When BaIr2Sn2 (I4/mmm) is calculated with DFT-r2SCAN, the volume is 24.1 Å³ per atom. When C8H17N3O4S2 (P21) is calculated with r²SCAN+rVV10, the energy above hull is 205 meV/atom, the cohesive energy is 4.24 eV/atom and the density is 1.54 g/cm³. We ran DFT-r2SCAN on Ni5Ga2Al (I4/mmm) and found that its permittivity at 633 nm (ε1) is -8.1 and its permittivity at 633 nm (ε2) is 16. When Y10C3Bi4 (I4/mmm) is calculated with r²SCAN+rVV10, the interband ε2 (3 eV) is 11 and the interband ε2 (5 eV) is 7.8.